{"formula": "trigonal Zr2TaSiC4", "sg": "No. 156", "case": "+3% equibiaxial strain in (11-20)", "xc": "r2SCAN meta-GGA", "lowest optical-branch frequency at the BZ center (negative for an imaginary mode) [cm⁻¹]": 55.72}
{"formula": "orthorhombic WNb2C3", "sg": "No. 38", "xc": "DFT (PBEsol)", "lowest optical-branch frequency at the BZ center (negative for an imaginary mode) [cm⁻¹]": 130.8, "electron-phonon coupling constant λ": 0.850, "average distance an electron travels between collisions at 300 K [nm]": 2.563}
{"formula": "monoclinic K2AcScSe4", "sg": "No. 10", "xc": "MACE-MPA-0 (machine-learned potential)", "lowest optical-branch frequency at the BZ center (negative for an imaginary mode) [cm⁻¹]": 57.59}
{"formula": "Be3CdZn2Te6", "sg": "P3m1", "xc": "PET-OMat-S (machine-learned potential)", "lowest optical-branch frequency at the BZ center (negative for an imaginary mode) [cm⁻¹]": 24.00, "mean phonon thermal conductivity κph at a temperature of 300 K [W m-1 K-1]": 4.747, "lattice contribution to the thermal conductivity normal to the c axis at 300 K [W m-1 K-1]": 6.012, "lattice thermal conductivity parallel to c (300 K) [W m-1 K-1]": 2.217, "mean phonon thermal conductivity κph at 300 K, excluding phonon-isotope scattering [W m-1 K-1]": 4.982}
{"formula": "monoclinic Au2CdSiSe3Te", "sg": "No. 8", "xc": "r2SCAN meta-GGA", "lowest optical-branch frequency at the BZ center (negative for an imaginary mode) [cm⁻¹]": -40.36}
{"formula": "InGa2AlSb4", "sg": "I-42m", "xc": "DFT (PBEsol)", "lowest optical-branch frequency at the BZ center (negative for an imaginary mode) [cm⁻¹]": 45.95}
{"formula": "tetragonal HfAg2", "sg": "No. 129", "case": "pressure: 5 GPa", "xc": "HSE06 hybrid DFT", "lowest optical-branch frequency at the BZ center (negative for an imaginary mode) [cm⁻¹]": 69.11}
{"formula": "trigonal Ba3Mg2Cu2As4", "sg": "No. 164", "xc": "DFT (PBEsol)", "lowest optical-branch frequency at the BZ center (negative for an imaginary mode) [cm⁻¹]": 47.30, "mean phonon thermal conductivity κph at a temperature of 300 K [W m-1 K-1]": 2.816, "lattice contribution to the thermal conductivity normal to the c axis at 300 K [W m-1 K-1]": 2.889, "lattice thermal conductivity parallel to c (300 K) [W m-1 K-1]": 2.671, "mean phonon thermal conductivity κph at 300 K, excluding phonon-isotope scattering [W m-1 K-1]": 2.841}
{"formula": "rhombohedral Sc3In3TiSe8", "sg": "No. 166", "xc": "PET-OMAD-S+D3(BJ) (machine-learned potential)", "lowest optical-branch frequency at the BZ center (negative for an imaginary mode) [cm⁻¹]": 42.26}
{"formula": "tetragonal NbV5Sn2", "sg": "No. 115", "xc": "DFT (PBEsol)", "lowest optical-branch frequency at the BZ center (negative for an imaginary mode) [cm⁻¹]": 90.43}
{"formula": "cubic ZrAgZn4", "sg": "No. 216", "xc": "r2SCAN meta-GGA", "lowest optical-branch frequency at the BZ center (negative for an imaginary mode) [cm⁻¹]": 75.01}
{"formula": "trigonal Zr2Nb2VN5", "sg": "No. 156", "xc": "PET-OMAD-S (machine-learned potential)", "lowest optical-branch frequency at the BZ center (negative for an imaginary mode) [cm⁻¹]": 92.54}